Calculated properties

orthorhombic MnP in Pnma, (100) surface, 10.4 Å film
functional: PET-OMat-S (machine-learned potential)
surface energy: 2.3 J/m²

beta-lutetium pyrosilicate (110), t_film = 10.6 Å
functional: PBE
remark: doubtful: it includes the strain energy of another functional's geometry
surface energy: 1.0 J/m²

lutetium zirconium antimonide (LuZrSb) in I4/mmm, tetragonal, (100) face, t_film = 6.4 Å
functional: PBE
surface energy: 1.3 J/m²

In3GaN4 in Cm, (010) surface, 7.0 Å film
functional: PBE
surface energy: 1.2 J/m²

dicalcium nitride (11-20) in R-3m, rhombohedral, t_film = 3.6 Å
functional: WC
remark: doubtful: it includes the strain energy of another functional's geometry
surface energy: 0.7 J/m²

chalcopyrite silver gallium selenide (110), t_film = 4.3 Å
functional: PET-MAD-S 1.6+D3(BJ) (machine-learned potential)
surface energy: 0.4 J/m²

CuPt-ordered Ga2PAs (11-20), t_film = 3.9 Å
functional: LDA
remark: doubtful: it includes the strain energy of another functional's geometry
surface energy: 0.7 J/m²

tungsten molybdenum carbide (WMoC2) in Imm2, orthorhombic, (100) face, t_film = 5.8 Å
functional: PBE
surface energy: 3.5 J/m²